Computed values

4H-SiC in #186, point defect Zn_i, neutral defect in the 4H polytype; DFT-HSE06 (remark: from a small supercell, whose images affect the defect strongly); on-site force constant of Zn (softest direction): 5.2 eV/Å²; on-site force constant of Zn (intermediate direction): 14.8 eV/Å²; on-site force constant of Zn (stiffest direction): 36.9 eV/Å²